Simulation summary

Q: What does PBE give for TaSiCSn (Pmm2)?
A: The longest center-to-vertex distance in the Ta coordination polyhedron is 3.101 Å.

Q: What does PBEsol give for WTaAs2 (Pmm2) (-1% strain applied along the [001] axis)?
A: The longest center-to-vertex distance in the Ta coordination polyhedron is 2.581 Å and the average transverse strain is 0.271 %.

Task: estimate the PBEsol result for M'-yttrium orthotantalate (P2/c) (ε_biax = -1.2% in the (010) plane).
Answer: longest center-to-vertex distance in the Ta coordination polyhedron 2.184 Å and strain perpendicular to the (010) plane 1.171 %

Q: What does PBEsol give for TaScH2 (Pmmm) (ε_biax = -1.5% in the (001) plane)?
A: The longest center-to-vertex distance in the Ta coordination polyhedron is 1.895 Å and the strain perpendicular to the (001) plane is 1.233 %.

Task: estimate the PBE result for Mo4W4Nb3Ta (Cm) (+1.5% strain applied along the [100] axis).
Answer: longest center-to-vertex distance in the Ta coordination polyhedron 2.813 Å and average transverse strain -0.464 %

Q: What does r²SCAN+D3(BJ) give for 1T'-tantalum(IV) telluride (ε_biax = -0.5% in the (001) plane)?
A: The longest center-to-vertex distance in the Ta coordination polyhedron is 2.910 Å and the strain perpendicular to the (001) plane is 0.171 %.